Simulation summary

crystal, space group, system, theory, result
YCuMnGe₂, I4̄m2, -, HSE, density of electronic states g(E) within roughly 0.2 eV on either side of the Fermi level 0.306 states/eV per atom; spin polarisation near the Fermi level -45.51 %; maximum local spin moment 4.072 μB
SrCuO₂, P4/mmm, lattice fixed to that of SrAgO₂, r²SCAN, density of electronic states g(E) within roughly 0.2 eV on either side of the Fermi level 0.243 states/eV per atom; mean Fermi speed 5.413 10⁵ m/s
CuIr3, Cmmm, "+2.4% uniaxial strain along [100], other dimensions held", optB88-vdW, density of electronic states g(E) within roughly 0.2 eV on either side of the Fermi level 1.635 states/eV per atom; mean Fermi speed 2.986 10⁵ m/s; ΔE vs. the undeformed cell 10.70 meV per atom; uniaxial normal stress (compression negative) 9.585 GPa
MgAl₂Si₂, P3̄m1, -, DFT-LDA, density of electronic states g(E) within roughly 0.2 eV on either side of the Fermi level 0.191 states/eV per atom
ε-Co₃N, -, +0.75% axial strain in the [0001] direction, HSE, density of electronic states g(E) within roughly 0.2 eV on either side of the Fermi level 0.237 states/eV per atom; spin polarisation near the Fermi level -85.12 %; maximum local spin moment 2.145 μB
HfTaNb, Imma, -, r²SCAN+SOC, density of electronic states g(E) within roughly 0.2 eV on either side of the Fermi level 1.749 states/eV per atom
ordered Si₀.₅Ge₀.₃₇₅Sn₀.₁₂₅, Cm, -1% equibiaxial strain in (001), GGA-PBEsol, density of electronic states g(E) within roughly 0.2 eV on either side of the Fermi level 0.046 states/eV per atom; ΔE vs. the undeformed cell 1.858 meV per atom; average of the two in-plane principal stresses (tension taken as positive) -1.284 GPa
TaZrMo₄, F4̄3m, -, PBEsol+SOC, density of electronic states g(E) within roughly 0.2 eV on either side of the Fermi level 0.697 states/eV per atom
RuAl₅, Pmmm, -, HSE, density of electronic states g(E) within roughly 0.2 eV on either side of the Fermi level 0.306 states/eV per atom
CuTe₂, Pnnm, -, r²SCAN+D3(BJ), density of electronic states g(E) within roughly 0.2 eV on either side of the Fermi level 0.526 states/eV per atom
Nb₆IrPd, I4/mmm, -, HSE, density of electronic states g(E) within roughly 0.2 eV on either side of the Fermi level 0.843 states/eV per atom
CaScAu₂Ga₂, P3̄m1, -, GGA-PBEsol, density of electronic states g(E) within roughly 0.2 eV on either side of the Fermi level 0.401 states/eV per atom; GH 44.94 GPa; VRH-averaged elastic modulus E 113.2 GPa; stiffness matrix element C11 197.4 GPa; stiffness matrix element C12 77.91 GPa; stiffness matrix element C13 34.16 GPa
CoNiCd₂, P4/mmm, -, r²SCAN, density of electronic states g(E) within roughly 0.2 eV on either side of the Fermi level 0.738 states/eV per atom; mean Fermi speed 2.746 10⁵ m/s
SiSTe, R3̄m, +1.5% equibiaxial strain in (0001), HSE06+D3(BJ), density of electronic states g(E) within roughly 0.2 eV on either side of the Fermi level 0.247 states/eV per atom
TaCu, Pnma, -, HSE, density of electronic states g(E) within roughly 0.2 eV on either side of the Fermi level 0.386 states/eV per atom
Y₃PdAg₂, P3̄m1, -, r²SCAN, "density of electronic states g(E) within roughly 0.2 eV on either side of the Fermi level 0.617 states/eV per atom; Drude ħω_p (rms average over x, y and z) 4.793 eV; ħω_p,c 4.575 eV; directionally averaged resistivity–mean free path product 13.03 10⁻¹⁶ Ω m²; resistivity–mean free path product in the basal plane 12.61 10⁻¹⁶ Ω m²; c-axis resistivity scaling figure of merit (ρ0λ) 13.96 10⁻¹⁶ Ω m²"